{"compound": "the reaction BHOH* → BH* + OH* on Ru(0001)", "method": "harmonic transition-state theory on RPBE//rev-vdW-DF2", "remark": "a bond is so stretched that an adsorbate may be little more than its pieces", "200 °C forward rate constant, log10(k/s⁻¹)": -7.3, "300 °C forward rate constant, log10(k/s⁻¹)": -3.9, "400 °C forward rate constant, log10(k/s⁻¹)": -1.5}
{"compound": "Mo(OH)(ads) → Mo(ads) + OH(ads) on Mo(111)", "method": "harmonic transition-state theory on RPBE//rev-vdW-DF2", "200 °C forward rate constant, log10(k/s⁻¹)": 6.9, "300 °C forward rate constant, log10(k/s⁻¹)": 8.1, "400 °C forward rate constant, log10(k/s⁻¹)": 8.9, "log10(k_rev/s⁻¹) at 300 °C, per site at unit coverages": 11.2}